transition-state theory on r2SCAN+rVV10 (no better than guessing on published processes) predicts that the initial uptake of MoCl5 with no inhibitor on bare Mo(110) versus amorphous SiO2 with 4.1 Si-CH3 per nm² (precursor partial pressure 10 Pa) (remark: this method missed its lab check on sticking probabilities; first steps on ideal surfaces, not a film's selectivity; one patch of a glass that a learned potential made; the limits are for a further step that takes 1 s or no time; the slab may have a lower form; this approach missed its lab check on selectivity; uptake on Mo(110) may be too high) has a lower limit of log10 of the uptake rate on Mo(110) over that on methylated SiO2 (250 °C) of 18.3, a lower limit of log10 of the uptake rate on Mo(110) over that on methylated SiO2 (400 °C) of 15.4, a lower limit of log10 of the uptake rate on Mo(110) over that on methylated SiO2 (550 °C) of 13.5, a upper limit of log10 of the uptake rate on Mo(110) over that on methylated SiO2 (250 °C) of 21.9, a upper limit of log10 of the uptake rate on Mo(110) over that on methylated SiO2 (400 °C) of 18.2 and a upper limit of log10 of the uptake rate on Mo(110) over that on methylated SiO2 (550 °C) of 15.8.